Simulation summary

Compound & Case & Theory & Remark & Result \\
\hline
initially bare β-Si3N4(10-10) surface at an adsorbed H coverage of 13.6 nm⁻² & 1.32 nm² cell & HSE06//r²SCAN+rVV10 & a rebuilt layer, which a real surface needn't reach & shift of the vacuum level from the unmodified surface (against the potential deep in the slab) -1.77 eV \\
a-InGaZnO4 surface at a coverage of 6.9 OH/nm² & band of the O-H stretch of weakly hydrogen-bonded OH bonded to Ga and In (one mode per cell) at the reacting site after the step O-Si(SiCl3)Cl2* + H2O → O-Si(SiCl3)Cl(OH)* + HCl (earlier: Si2Cl6 binds at O-H and loses Cl as HCl; SiCl3 = trichlorosilyl), 1.2 nm² cell & PBEsol & such values missed their lab check in r2SCAN+rVV10; one small patch, and a learned potential made the glass; another conformer than in r2SCAN+rVV10; the product may have lower forms & harmonic wavenumber 3472 cm-1 \\
luzonite-type Ga0.75Al0.25As & Ca substituting for Ga, an ordered alloy & DD-RSH-CAM & this method missed its lab check & transition level above valence band (0/-1) 0.26 eV; transition level below conduction band (0/-1) 1.63 eV \\
(111)-oriented CdF2 surface & ligand transfer F* + AlCl(CH3)2 → Cl* + AlF(CH3)2, which hands Cl to a top Cd atom (originally bonded to 7 F), 1.50 nm² cell & r²SCAN+rVV10 & this method missed its lab check on barriers; no saddle was found & activation barrier (from the adsorbed state) 1.07 eV \\